Mo$_{3}$Si$_{4}$Ge$_{2}$ (C2); MACE-MPA-0 (machine-learned potential); mean atomic volume: 14.1 Å³ per atom
NaAg$_{2}$PS$_{4}$ (I$\bar{4}$2m); DFT-LDA; mean atomic volume: 20.9 Å³ per atom